DFT results

PdV5Nb3 in Imm2
functional: PET-OMat-S (machine-learned potential)
volume: 15.4 Å³ per atom